First-principles data

monoclinic Pt4Se3Br2 (C2/c) by r2SCAN+rVV10 => atomic volume 23 Å³/atom